DFT results

Calculations on MgO (Fm-3m) (-1.6% biaxial strain in the (111) plane) with DFT (PBEsol) yield a theoretical E_gap of 4.80 eV. In the lab, unstrained MgO (Fm-3m) shows a band gap of 7.8 eV (direct).